First-principles data

With PBEsol, we obtain for a tetragonal HNSr(110) slab (space group I4mm, No. 107) (7.9 Å thick film) (remark: doubtful: the cell's symmetry or starting geometry may have kept it from a lower structure) a surface energy per unit area of 0.3 J/m2.
With HSE06, we obtain for an orthorhombic BNi3(100) slab (space group Cmcm, No. 63) (4.1 Å thick film) an electronic density of states near the Fermi level (within about 0.2 eV) of 0.405 states/eV per atom.
Calculations on an orthorhombic perovskite BiInO3(010) slab (space group Pna2_1, No. 33) (11.3 Å thick film) with PBEsol yield a VBM depth below vacuum of 5.7 eV.
With r²SCAN, we obtain for I substituting for Te (site 1 of 2) in Hg5S2Te3 (space group F222) (1 in 9) a lattice parameter a of 6.361 angstrom, a cell parameter along the b axis of 6.365 angstrom, a lattice constant c of 31.68 angstrom, a ⟨d⟩ from the doped site to its 4 NNs of 3.143 angstrom and a volumetric strain based on volume per atom of 1.754 %.
Calculations on a neutral native nitrogen interstitial in orthorhombic Hf3N2O3 (space group Cmc2_1, No. 36) (32-atom host supercell) with AM05 yield a calculated HOMO-LUMO gap of 0.525 eV.
With PBEsol, we obtain for a neutral missing titanium atom (site 1 of 3) in monoclinic C8Si5Ti3 (space group Pm, No. 6) (32-atom cell, μi = μi(pure element)) a formation energy E_f of 3.1 eV.
Calculations on rhombohedral CoPd (space group R-3m, No. 166) with HSE06 (remark: doubtful: it includes the strain energy of another functional's geometry) yield a formation energy per atom of -0.1 eV per atom.
With PBEsol, we obtain for a (001)-cut slab of InRh2Ta2 (roughly 8 angstroms thick, using the ordered phase's crystallographic axes, outermost tantalum atoms replaced by vanadium) an electronic density of states near the Fermi level (within about 0.2 eV) of 1.489 states/eV per atom, a DOS spin polarization near EF of 72.75 % and a max. atomic spin moment ms of 1.799 μ_B.
Calculations on a neutral Sr vacancy (site 1 of 2) in Sr3TaGa2O9 (space group P-3m1) (30-atom cell, from the pure elements) with MS1 (remark: doubtful: it includes the strain energy of another functional's geometry) yield a formation energy E_f of 9.3 eV.
With r²SCAN, we obtain for triclinic Al5B20C2N23 (space group P1, No. 1) (widely separated impurity pair) (remark: doubtful: the reference from which the result counts may be unsound) a defect pairing energy (negative when pairing is favourable) of -0.173 eV.
With r²SCAN, we obtain for Cd substituting for Si in C54 TiSi2 (space group Fddd) (25% Cd) an electronic density of states near the Fermi level (within about 0.4 eV) of 0.690 states/eV per atom.
Calculations on a neutral carbon antisite on the germanium site (site 2 of 3) in orthorhombic CGe3Si6 (space group Imm2, No. 44) (50-atom cell, μi = μi(pure element)) with r²SCAN yield a formation energy E_f of 0.6 eV.
With HSE06+D3(BJ), we obtain for substitutional zinc on the aluminum site (next to 1 In and 3 Se) in trigonal AlGa2InSe4 (space group P3m1, No. 156) (1 out of 6) (remark: doubtful) a cell spin magnetic moment of 0.500 μ_B and a max. atomic spin moment ms of 0.077 μ_B.
With r²SCAN, we obtain for substitutional titanium on the aluminum site (site 2 of 3) in monoclinic Al3Ga3In2P8 (space group Pm, No. 6) (1 out of 6) a calculated maximum gap around the Fermi energy of 0.573 eV and a calculated HOMO-LUMO gap of 0.203 eV.
With GAM, we obtain for V3Ir (space group Fm-3m) (remark: doubtful: it includes the strain energy of another functional's geometry) a formation energy per atom of -0.3 eV per atom.
Calculations on an orthorhombic Co2NiSi5V(100) slab (space group Imm2, No. 44) (7.5 Å thick film) with r²SCAN yield an E_vac − EF of 4.8 eV.
Calculations on a neutral missing indium atom (site 2 of 2) in monoclinic Al3GaIn2N6 (space group Pm, No. 6) (24-atom cell, μi = μi(pure element)) with BEEF-vdW (remark: doubtful: it includes the strain energy of another functional's geometry) yield a formation energy E_f of 5.0 eV.
With LDA, we obtain for an orthorhombic Ag7Cu(100) slab (space group Cmmm, No. 65) (7.8 Å thick film) an E_vac − EF of 4.7 eV.
Calculations on the (110) surface of Pd2ZnIn (space group Fm-3m) (11.1 Å film) with r²SCAN yield an average nearest-neighbor distance of 2.682 angstrom, a z_max − z_min of the slab's atomic positions of 9.412 angstrom and a shortest interatomic contact of 2.620 angstrom.
With HSE06, we obtain for the (110) surface of CaPtAs (space group Pmc21) (3.9 Å film) an EA of 2.1 eV.
With r²SCAN, we obtain for hexagonal BMn6Si2 (space group P-62m, No. 189) a volumetric mass density of 6.099 g/cc, an average nearest-neighbor distance of 2.343 angstrom, a lattice parameter a of 6.383 angstrom, a lattice constant c of 3.060 angstrom and an average distance between Si and its 9 nearest neighbours of 2.481 angstrom.
With PBEsol+DMFT, we obtain for rhombohedral Fe3GeSn (space group R-3m, No. 166) a largest persistent d-electron local moment in the paramagnet of 1.389 μ_B, a max. instantaneous d moment of 2.126 μ_B and a quasiparticle mass renormalization of 3.378.
With PBEsol, we obtain for an orthorhombic BPd2(001) slab (space group Pnnm, No. 58) (7.8 Å thick film) an E_vac − EF of 5.1 eV.
Calculations on Ca2O2Cl3 (space group C2/m) with PBEsol yield a bulk modulus of 18 GPa.
With SevenNet-l3i5 (machine-learned potential), we obtain for a tetragonal Al4Ni2PtRu(110) slab (space group P4mm, No. 99) (6.4 Å thick film) a surface energy per unit area of 1.6 J/m2.
Calculations on substitutional chlorine on the boron site in trigonal B2La3Rh9Sb (space group P-3m1, No. 164) (1 out of 4) with HSE06 yield an electronic density of states near the Fermi level (within about 0.4 eV) of 0.398 states/eV per atom.
Calculations on substitutional sodium on the magnesium site in monoclinic AuBiMgTe3 (space group P2_1/m, No. 11) (1 out of 4) with HSE06 yield an electronic density of states near the Fermi level (within about 0.4 eV) of 0.055 states/eV per atom.
With HISS, we obtain for a monoclinic BrCaI2Rb(010) slab (space group P2_1/m, No. 11) (4.6 Å thick film) a VBM depth below vacuum of 7.5 eV.
Calculations on orthorhombic CuHfInSe3 (space group Cmcm, No. 63) with DD-PBE0 yield a calculated maximum gap around the Fermi energy of 0.868 eV and a calculated HOMO-LUMO gap of 0.868 eV.
With LDA, we obtain for a 2D form of triclinic ReTe4W (space group P-1, No. 2) (2L) an electronic density of states near the Fermi level (within about 0.2 eV) of 0.326 states/eV per atom.
Calculations on tetragonal Ag2Pd5Sc (space group I4/mmm, No. 139) with MACE-MPA-0 (machine-learned potential) yield a C44 of 61.02 GPa, a Poisson's ratio (Hill) of 0.338, a longitudinal sound speed in the polycrystalline material of 4.178 km s⁻¹, a vt (polycrystal) of 2.066 km s⁻¹ and a θD from elastic constants of 271.3 K.
With SCAN+rVV10, we obtain for substitutional aluminum on the silicon site in trigonal Ge2Si (space group P31m, No. 157) (1 out of 12) a calculated maximum gap around the Fermi energy of 0.246 eV and a calculated HOMO-LUMO gap of 0.000 eV.